DFT results

MACE-MPA-0 (machine-learned potential) predicts that CoTiF6 (Fm-3m) (ε_biax = -1.5% in the (001) plane) (remark: not the ground state) has an average volume per atom of 14.9 Å^3/atom. GGA-PBE gives LuTiNi11 (Imm2) an average volume per atom of 12.2 Å^3/atom.